First-principles data

compound & symmetry & case & theory & remark & CQ(¹⁷O) [MHz] & site spin magnetisation (Voronoi-cell integration) [electrons] \\
\hline
monoclinic hafnium oxide & No. 14 & pair made of Mg substituting for Hf and N substituting for O, charge +2, spin 1/2, on the O site with 3 Hf at a mean 2.08 Å, about C1 symmetry, nucleus: O with 1 N at 1.36 Å and 2 Hf at 2.15 to 2.26 Å, 1.36 Å from the atom with the most spin & r2SCAN on HSE06 geometries & - & -11.5 & 0.135 \\
alpha-quartz SiO2 & P3221 & C on Si's site, charge +1, spin 1/2, about C1 symmetry, nucleus: O with 2 Si at 1.60 to 1.62 Å, 2.58 Å from the atom with the most spin & r2SCAN on HSE06 geometries & - & -4.93 & 0.064 \\
ordered Hf0.5Zr0.5O2 & No. 7 & pair made of a vacant Hf site and a vacant O site, polar orthorhombic phase, Hf and Zr in alternate (001) planes, charge -1, spin 1/2, on the O site with 2 Hf and 1 Zr at a mean 2.11 Å, about C1 symmetry, nucleus: O with 2 Hf at 2.06 to 2.13 Å, 1 O at 2.22 Å and 1 Zr at 2.23 Å, 2.22 Å from the atom with the most spin & r2SCAN on HSE06 geometries & this charge is never the stable one & -4.22 & 0.305 \\
β-gallium oxide & - & Co substituting for Ga, charge -1, spin 3/2, on the Ga site with 6 O at a mean 2.00 Å, about Cs symmetry, nucleus: O with 2 Ga at 1.81 Å and 1 Co at 2.00 Å, 2.0 Å from the atom with the most spin & r2SCAN on HSE06 geometries & - & 5.68 & 0.056 \\